Calculated properties

HfWN2 (space group P-6m2) by DFT-PBE → elastic constant C33 605.4 GPa, elastic constant C44 183.5 GPa, Poisson's ratio (Hill average) 0.231
CrMo₃C₂N₂ (space group P3̄m1) by DFT-PBEsol (remark: doubtful) → elastic constant C33 850.5 GPa, elastic constant C44 285.1 GPa, Poisson's ratio (Hill average) 0.214, longitudinal speed of sound in a polycrystal 9.263 km/s, transverse speed of sound in a polycrystal 5.584 km/s, elastic Debye temperature 868.2 K